formula	space group	theory	result
TiFe6Ga6	P6/mmm	r²SCAN	E_form -0.20 eV/atom
K3As2F9	P321	r2SCAN+rVV10	ρ_calc 2.87 g/cm³; cohesive energy E_c 3.81 eV/atom